DFT results

Q: What does HISS give for the (11$\bar{2}$0) Zn$_3$BeSe$_4$ surface (R3m) (t$_{film}$ = 7.8 Å)?
A: The calculated electronic band gap is 3.63 eV.

Q: What does DFT-r2SCAN give for gadolinium incorporated on the lanthanum sublattice (Gd$_\text{La}$) in Al$_3$CuPd$_2$La$_3$ (P31m) (1 in every 9 substituted) (remark: doubtful: it includes the strain energy of another functional's geometry)?
A: The ΔE$_{sub}$ is 0.02 eV.

Q: What does PET-OMat-S (machine-learned potential) give for Sc4Y4As4BiSb3 (R3m)?
A: The C$_{44}$ is 51.60 GPa, the highest Γ-point phonon frequency of the simulation cell is 227.2 1/cm, the excess enthalpy over a mechanical mixture of R3m ScYAsSb and R3m ScYAsBi is 1.370 meV atom⁻¹, the Poisson's ratio (Voigt–Reuss–Hill average) is 0.272, the aggregate compressional wave velocity V$_P$ is 4.469 km/s and the isotropic aggregate V$_S$ is 2.500 km/s.

Q: What does r2SCAN+D3(BJ)-ATM give for a neutral Al vacancy (site 5 of 8) in Al8PAs5Sb2 (Cm) (32-atom cell, from the pure elements) (remark: doubtful)?
A: The formation energy is 3.07 eV.

Q: What does PET-MAD-S 1.6 (machine-learned potential) give for the neutral indium vacancy (V$_\text{In}$) (site 3 of 5) in Ga$_2$In$_5$P$_5$As$_2$ (Imm2) (28-site supercell, all Δμ = 0 relative to the elemental phases)?
A: The formation energy is 3.52 eV.

Q: What does HISS give for a (100) slab of La$_3$B$_2$N$_4$ (thickness t ≈ 7 Å)?
A: The calculated electronic band gap is 0.00 eV.

Q: What does DFT-PBEsol give for neutral helium at an interstitial site (He$_\text{i}$) in Zn$_5$Pd$_6$Fe (C2/m) (periodic cell with 24 atoms)?
A: The DOS near E$_F$ (about ±0.4 eV) is 0.420 states/eV per atom, the near-E$_F$ spin polarization is -41.52 %, the total spin moment per cell is 6.862 Bohr magnetons and the maximum local spin moment is 3.084 Bohr magnetons.

Q: What does mBEEF give for antimony incorporated on the selenium sublattice (Sb$_\text{Se}$) (site 2 of 2) in Zn$_8$S$_3$Se$_2$Te$_3$ (Pm) (1 in every 4 substituted) (remark: doubtful)?
A: The total spin moment per cell is 0.334 Bohr magnetons and the maximum local spin moment is 0.079 Bohr magnetons.

Q: What does DFT-PBEsol give for the (010) HoH$_2$O$_2$Cl surface (P2$_1$/m) (t$_{film}$ = 5.4 Å)?
A: The separation of the film's two opposite outermost atomic planes is 6.102 angstrom and the separation of the closest pair of atoms is 0.970 angstrom.

Task: estimate the DFT-HSE06 result for indium incorporated on the thallium sublattice (In$_\text{Tl}$) (6-fold site) in Tl$_2$AgNaF$_6$ (R3) (1 in every 6 substituted).
Answer: a-axis length 6.198 angstrom, lattice constant c 15.85 angstrom, mean dopant-site bond length (CN = 6) 2.090 angstrom and volumetric strain based on volume per atom -1.029 %

Task: estimate the PET-MAD-S 1.6 (machine-learned potential) result for Au$_4$Pd$_2$Ca (I4/mmm).
Answer: enthalpy of formation -0.43 eV atom⁻¹

Task: estimate the DFT (LDA) result for a neutral arsenic-on-aluminum antisite defect (As$_\text{Al}$) (site 2 of 2) in Al$_3$Ga$_2$As$_5$ (C2) (40-site supercell, all Δμ = 0 relative to the elemental phases) (remark: doubtful: it includes the strain energy of another functional's geometry).
Answer: formation energy 2.28 eV

Task: estimate the rVV10 result for a neutral sulfur-on-indium antisite defect (S$_\text{In}$) (1-fold site) in In$_2$SiS$_3$ (P$\bar{1}$) (36-site supercell, all Δμ = 0 relative to the elemental phases).
Answer: formation energy 1.56 eV

Task: estimate the r2SCAN+D3(BJ) result for TaVCSe$_2$ (P3m1).
Answer: a-axis length 3.224 angstrom, lattice constant c 8.870 angstrom, D$_{calc}$ 8.355 g cm⁻³, average nearest-neighbor distance ⟨d$_{NN}$⟩ 2.310 angstrom and average layer-to-layer distance 8.870 angstrom

Task: estimate the HISS result for the (100) surface of HfNi2Si2 (P4/nmm) (7.4 Å film) (remark: doubtful: it includes the strain energy of another functional's geometry).
Answer: surface energy 2.27 J/m²

Task: estimate the DFT (LDA) result for the (001) InLiSi$_2$O$_6$ clinopyroxene surface (t$_{film}$ = 10.1 Å) (remark: doubtful: it includes the strain energy of another functional's geometry).
Answer: surface energy 1.51 J/m²

Task: estimate the DFT (LDA) result for BiSbSSe$_2$ (Pm).
Answer: volume 25.5 Å³ per atom

Q: What does DFT-HSE06 give for neutral hydrogen at an interstitial site (H$_\text{i}$) in CoIrLaO$_6$ (P312) (27-site supercell, all Δμ = 0 relative to the elemental phases) (remark: doubtful: it includes the strain energy of another functional's geometry)?
A: The formation energy is -1.20 eV.

Task: estimate the OFR2 result for the (100) AlLa$_2$Si surface (P2$_1$/m) (t$_{film}$ = 11.7 Å).
Answer: electron work function 3.50 eV

Task: estimate the revPBE0 result for the neutral sulfur vacancy (V$_\text{S}$) (3-fold site) in ZrTl$_2$S$_3$ (P2$_1$/m) (periodic cell with 24 atoms).
Answer: calculated maximum bandgap in the neighbourhood of the Fermi energy 1.067 eV and calculated energy gap between occupied and unoccupied states 0.605 eV

Q: What does optB86b-vdW give for In$_2$PdRh$_3$Y$_2$ (P3m1)?
A: The DOS near E$_F$ (about ±0.4 eV) is 0.627 states/eV per atom.

Q: What does DFT-r2SCAN give for Ga$_2$In$_6$Te$_6$SeS (P1) (remark: doubtful: it includes the strain energy of another functional's geometry)?
A: The excess enthalpy over a mechanical mixture of Cm In$_3$GaTe$_3$Se and Cm In$_3$GaTe$_3$S is 0.309 meV atom⁻¹.

Task: estimate the DFT-r2SCAN result for SnPt$_9$Mg$_2$ (P4/mmm).
Answer: a-axis length 3.953 angstrom and lattice constant c 11.92 angstrom

Task: estimate the DFT-PBEsol result for a (10-11) film of Zn4Al (about 10 Å thick ({733} on the underlying cubic axes)).
Answer: a-axis length 2.779 angstrom, unit cell dimension b 21.89 angstrom, average nearest-neighbor distance ⟨d$_{NN}$⟩ 2.586 angstrom and geometric thickness (center to center of the outermost atoms) 9.239 angstrom